r²SCAN with HSE06 band edges predicts that V_La in La2MgTiO6 (P21/c) (in the growth that favours it most) (remark: further charges may be stable) has a formation energy at the VBM for charge state +3 of 3.10 eV, a formation energy at the VBM for charge state +2 of 2.94 eV, a formation energy at the VBM for charge state +1 of 3.88 eV, a formation energy at the VBM for charge state 0 of 5.23 eV, a formation energy at the VBM for charge state -1 of 6.47 eV and a formation energy at the VBM for charge state -2 of 7.14 eV.

r²SCAN+rVV10 predicts that neutral V_Al in ordered In0.75Al0.25Sb (P-43m) (Al-rich) has an unrelaxed formation energy E_f of 3.04 eV.

r²SCAN gives a (10-10)-oriented DyOs2 surface (P63/mmc) (terminated by Dy2Os over 2 Os) a surface relaxation Δz of the outer Dy atoms (relative to the slab center, outward positive) of 0.13 Å and a surface relaxation Δz of the outer Os atoms (relative to the slab center, outward positive) of -0.12 Å.

r²SCAN with HSE06 band edges gives N_O in In2MoO6 (P42/mnm) (site 8j at 0.31 0.31 0.35, in the growth that favours it most) a formation energy at the VBM for charge state +3 of -1.56 eV, a formation energy at the VBM for charge state 0 of 3.36 eV and a formation energy at the VBM for charge state -1 of 4.69 eV.

r²SCAN predicts that a (10-14)-oriented WCoP2 surface (P63/mmc) (terminated by P over P and W2Co2) has a surface energy σ of 1.85 J m-2.

r²SCAN+rVV10 gives a (110)-oriented AgMg2AlSe4 surface (I-42m) (terminated by AgAlSe2 over Se, from the bulk band edges) an electron affinity of 3.89 eV.

r²SCAN gives a statistically disordered mixed crystal of Zn0.5Hf0.5Rh (Pm-3m) an alloy mixing energy E_mix of -167.9 meV/atom, a mixing enthalpy interaction parameter of -1.343 eV per shared site, a density of 12.28 g/cm³ and a deviation from Vegard's law, (V − V_Vegard)/V_Vegard of 0.2 %.

r²SCAN predicts that neutral V_Sr in SrY2Si3O10 (P-1) (Sr-rich) has an unrelaxed formation energy E_f of 11.89 eV and a change in total magnetization of 2 μ_B.